Na₂YInO₄ in R3̄m; r2SCAN+rVV10; crystallographic density D_x: 5.04 g cm⁻³; E_compound − E_competing phases: 20 meV atom⁻¹; crystal binding energy relative to isolated atoms: 5.08 eV atom⁻¹
BaGeAs2 in I-42d; HSE; computed smallest valence-to-conduction band separation at the same k-point: 1.01 eV
trigonal K₂GeF₆; r2SCAN+rVV10; ε_s: 5.7
NaLiZn₂Bi₂ in P3̄m1, temperature: 300; r²SCAN; S (undoped, 300 K, both scattering models in agreement): 0 μV/K
LuOF in P2₁/c; HSE; computed smallest valence-to-conduction band separation at the same k-point: 6.55 eV
ScRu₂Si₂ in I4/mmm; GGA-PBEsol; net magnetic moment μ: 0.00 μB per atom
Mg₃MoN₄ in I4̄2m; r²SCAN; computed smallest valence-to-conduction band separation at the same k-point: 3.09 eV
V₂RuIr in I4/mmm; GGA-PBE; net magnetic moment μ: 0.00 μB per atom
CsSnICl2 in P4/mbm; r2SCAN+rVV10; ΔH_f: -1.47 eV atom⁻¹
Li₃P₂ in I4/mmm; r²SCAN; crystallographic density D_x: 1.75 g cm⁻³; E_compound − E_competing phases: 102 meV atom⁻¹; crystal binding energy relative to isolated atoms: 2.89 eV atom⁻¹; density of states at the Fermi energy: 0.22 per eV per atom
antiperovskite Sc₃AlC in Pm3̄m; r²SCAN (remark: only rough, in a semimetal); principal plasma energy ratio ħω_p,mid/ħω_p,max: 1
K₂CdSnS₄ in Pc; r2SCAN, for one domain at 0 K; absolute c-axis piezoelectric strain coefficient d_33: 19.7 pC/N